copper iron tin sulphide (Fmm2), ε_biax = +3% in the (001) plane by PBE → magnetic moment 0.00 μB per atom
Sr2MnWO6 (Fm-3m), on the lattice of Sr2CuWO6 by r²SCAN → magnetic moment 0.49 μB per atom
Mn2Si2Sm (I4/mmm) by r²SCAN → magnetic moment 1.99 μB per atom
As2MnNiS6 (C2) by rev-vdW-DF2 → magnetic moment 0.11 μB per atom
CrFe3Se4Tl2 (P-4m2) by rev-vdW-DF2 → magnetic moment 0.30 μB per atom
CaCr2O5Sr (Pmmm) by PBEsol (remark: not the ground state) → magnetic moment 0.53 μB per atom
L21 MnRh2Si by PBEsol → magnetic moment 1.15 μB per atom
CaMnSe2 (I41/amd) by r2SCAN+rVV10 → magnetic moment 0.00 μB per atom
MnNiS2 (Fd-3m) by vdW-DF-cx (remark: doubtful) → magnetic moment 0.75 μB per atom
Ba2MnMoO6 (Fm-3m) by PBEsol → magnetic moment 0.35 μB per atom
cubic CrO3Pb, same cell size and shape as PbTiO3 by PBEsol+U → magnetic moment 0.40 μB per atom
CuAu-I-type MnNi by LDA → magnetic moment 2.14 μB per atom
Eu2Ge3O9Sr (C2/c) by PBE+U → magnetic moment 0.93 μB per atom
samarium(II) sulfide (Fm-3m) by SCAN → magnetic moment 2.94 μB per atom
Li3AgMn2F12 (P-3) by PBE+U → magnetic moment 0.33 μB per atom
FeLiO8S2 (C2/m), pressure: 4 GPa by PBE+U → magnetic moment 0.42 μB per atom
BaO6Ru2Sr (Amm2) by PW91 (remark: doubtful) → magnetic moment 0.04 μB per atom
CoFe2Mn2Ni3 (P4mm), (001) biaxial strain, ε∥ = +3%, ε⊥ = 0 by PBEsol → magnetic moment 1.18 μB per atom
rutile VO2 (P42/mnm), -1% uniaxial strain along [001] by PW91 → magnetic moment 0.33 μB per atom
CrHfSb2 (P-3m1), (0001) biaxial strain, ε∥ = +2%, ε⊥ = 0 by PBEsol → magnetic moment 0.00 μB per atom
CdMnSeTe (Cm), +0.75% uniaxial strain along [100] by HSE06 → magnetic moment 0.00 μB per atom
GeMnSi3Zr2 (Cmcm) by PBE → magnetic moment 0.30 μB per atom
CoFeNa2O4 (P-3m1) by PBE → magnetic moment 0.61 μB per atom
Nb2O8VW (Cmm2), (001) biaxial strain, ε∥ = -4.5%, ε⊥ = 0 by PBEsol → magnetic moment 0.17 μB per atom
CdF6FeLi (P-31c) by PBE+U → magnetic moment 0.00 μB per atom
GeReS2Se2 (P3m1) by rev-vdW-DF2 → magnetic moment 0.12 μB per atom
MnN2Sn (P3m1), ε_biax = +0.75% in the (0001) plane by rev-vdW-DF2 → magnetic moment 0.60 μB per atom
Fe6Mg4O13 (Fmm2) by PBE+U → magnetic moment 0.00 μB per atom
InMnF4 (P-43m) by revPBE → magnetic moment 0.00 μB per atom
BaCo2Mn2O8 (C2/m) by PBE+U → magnetic moment 0.00 μB per atom
IrCo3 (P-6m2), +2% biaxial strain in the (0001) plane, other dimensions held by WC → magnetic moment 1.27 μB per atom
CrMoO7Y2 (Imma) by PBE+U → magnetic moment 0.36 μB per atom